With WC, we obtain for CO<sub>2</sub> (P4<sub>2</sub>/mnm, No. 136) (remark: doubtful: it includes the strain energy of another functional's geometry) an energy per atom referenced to the Cc structure of 968.9 meV per atom. Calculations on ZnNi<sub>2</sub>Hf (P4/mmm, No. 123) with rVV10 yield a min. optical phonon freq. at Γ (imag. as negative) of 109.0 1/cm. With HSE06, we obtain for Ni<sub>6</sub>PdCo<sub>2</sub> (C2/m, No. 12) (remark: doubtful: the cell isn't fully relaxed) a calculated electronic band gap of 0.00 eV. Calculations on AgTaHf (P4/nmm, No. 129) with PET-OMAD-S (machine-learned potential) yield an elastic constant C<sub>44</sub> of 68.77 GPa, a ν (Hill average) of 0.331, a polycrystalline longitudinal sound velocity of 3.795 km/s, a speed of sound (shear waves, polycrystal) of 1.908 km/s and an elastic Debye temperature θ<sub>D</sub> of 241.3 K.